Crystal  Symmetry  Method  Magnetization M [μB per atom]
Ti6Pd5Sb  #65  r²SCAN  0.00